Calculated properties

| Crystal | Space group | System | Functional | Result |
|---|---|---|---|---|
| Mg2Zn3S4Te | R3m, No. 160 | +1.5% equibiaxial strain in (0001), other strain components zero | HSE06 | mean nearest-neighbor separation 2.421 Å; min. Te–1NN distance 2.682 Å; distance from Te to its farthest first-shell neighbor 2.793 Å |
| SrZnC2O6 | R-3, No. 148 | +1.5% equibiaxial strain in (10-10), other strain components zero | r2SCAN | mean nearest-neighbor separation 1.496 Å; min. Sr–1NN distance 2.557 Å; distance from Sr to its farthest first-shell neighbor 2.574 Å |